Computed values

- Al2B3N4As (Cm): PET-OMAD-S (machine-learned potential) lowest optical phonon at the zone centre (negative if imaginary) 127.0 cm⁻¹
- ScCdInO<sub>4</sub> (#160), at a pressure of 7.5 GPa: GGA-PBEsol (remark: without LO-TO splitting) top optical phonon 620 cm-1
- ScAl<sub>3</sub>O<sub>6</sub> (#164), (0001)-plane biaxial strain: -2%: HSE computed band gap 5.95 eV
- Na<sub>2</sub>Li<sub>2</sub>OS (#166): HSE06@PBE computed band gap 2.90 eV
- SnWO<sub>5</sub> (#31), (001)-plane biaxial strain: -2%: GGA-PBE mean electron mass 0.53 m_e
- fcc Ni, relaxed from fcc: MACE-MPA-0 (machine-learned potential) shear modulus (Hill average) 94.92 GPa, Young's modulus (Hill average) 248.4 GPa, elastic constant C11 290.1 GPa, elastic constant C12 179.1 GPa, elastic constant C44 136.0 GPa, Poisson's ratio (Hill average) 0.308; vs experiment: shear modulus = 80 GPa, Young's modulus = 210 GPa (approximate), C11 = 247 GPa (fcc), C12 = 147 GPa (cubic, single crystal, 298 K), C44 = 124.7 GPa (fcc), Poisson's ratio = 0.31 (fcc)
- TiNbVN<sub>3</sub> (#156), (11-20)-plane biaxial strain: -1.6%: GGA-PBE density of states within about 0.2 eV of the Fermi level 0.429 states/eV per atom, energy relative to the unstrained cell 11.18 meV/atom, mean in-plane stress, positive in tension -11.53 GPa
- SnCdSSe (Pm): LDA volume 22.6 Å³/atom